First-principles data

Task: estimate the r²SCAN result for H_O in a-InScO (In:Sc = 5:1) (charge -1, H coordinated by 2 In (1.91 Å, 2.00 Å), nearest-neighbour O of H at 2.56 Å) (remark: a learned potential made the glass; this method's wavenumbers just missed their lab check).
Answer: highest harmonic wavenumber of H 1328 1/cm and net Bader charge of H -0.50 e

Task: estimate the r²SCAN result for an O vacancy holding one H in amorphous In-Ti oxide (In:Ti = 5:1) (charge +1, with H bonded to In at 1.94 Å, Ti at 2.02 Å, and 2.56 Å from the nearest O) (remark: a learned potential made the glass; this method's wavenumbers just missed their lab check).
Answer: highest harmonic wavenumber of H 1231 1/cm and net Bader charge of H -0.54 e

Q: What does r²SCAN give for H_O in a-InZnO (In:Zn = 1:5) (charge +1, H coordinated by 2 Zn (1.62 Å, 1.71 Å), nearest-neighbour O of H at 2.42 Å) (remark: a learned potential made the glass; this method's wavenumbers just missed their lab check)?
A: The highest harmonic wavenumber of H is 1661 1/cm and the net Bader charge of H is -0.42 e.